formula	symmetry	system	functional	formation enthalpy [eV per atom]	experiment
tetragonal PbHgY	I4/mmm	-	r2SCAN	-0.46	-
PtGeS	P21/m	-	r2SCAN	-0.47	-
orthorhombic SnCuSbSe₃	Pmn2₁	-	r2SCAN	-0.32	-
tetragonal YCaS₂	I4₁/amd	-	r2SCAN	-2.34	-
orthorhombic AuKSe	Cmcm	-	r2SCAN	-0.85	-
trigonal CrLiRbO₄	P31c	-	r²SCAN+rVV10	-2.18	-
monoclinic TaS₃ (tantalum trisulphide)	P2₁/m	-	r²SCAN+rVV10	-0.96	-
cubic tin monophosphide	-	-	PBEsol	-0.07	-
cubic Re₂MoTi	Fm3̄m	-	r2SCAN	-0.34	-
α-HgI2	P42/nmc	-	r²SCAN+D4	-0.35	formation enthalpy -24.3 kcal/mol
orthorhombic In₂Na	Imma	-	r2SCAN	-0.24	-
PbCl2-type barium chlorobromide	-	-	r²SCAN+D3	-2.83	-
orthorhombic Pb₂CaO₃	Pmmm	-	r2SCAN	-1.61	-
tetragonal Ga₆Ba	P4/mmm	-	r2SCAN	-0.29	-
tetragonal Al₇AgCa₂	P4mm	-	PBEsol	-0.25	-
hexagonal Hf₅Ge₃C	P6₃/mcm	-	r²SCAN+rVV10	-0.89	-
tetragonal Cs₂HF	P4/mmm	-	r2SCAN	-1.51	-
monoclinic Al₃In₂K₂F₁₃	C2/m	-	r²SCAN+rVV10	-3.34	-
trigonal GaBaSiH	P3m1	-	r2SCAN	-0.53	-
tetragonal RhCaGeH	P4/nmm	-	r2SCAN	-0.49	-
monoclinic HfBa₃Sb₂O₉	Cm	spin-paired calculation	r2SCAN	-2.68	-
orthorhombic Sn₂CaSrO₆	Imm2	-	HSE06	-2.26	-
rhombohedral NaBiF₄ (sodium bismuth tetrafluoride)	R3̄m	-	PBE	-2.51	-
triclinic AlBeRe₃Si₄	P1	-	r2SCAN	-0.40	-
tetragonal AlPt₇Ca₂P₃	I4̄m2	-	r2SCAN	-1.01	-
trigonal AuLi₅N₂	P3̄m1	-	r2SCAN	-0.41	-
orthorhombic BiCuNa₂	Cmcm	-	r2SCAN	-0.27	-
W3NiP4	R3m	no spin	r2SCAN	-0.37	-
BaPdBi2	Cmcm	-	r²SCAN+rVV10	-0.76	-
orthorhombic K₂Te₂ (dipotassium ditelluride)	Immm	-	r²SCAN+rVV10	-0.96	-
rhombohedral CoLaH₆	R3̄m	-	r2SCAN	-0.37	-
La2Ru3Sn	R-3m	-	PBEsol	-0.24	-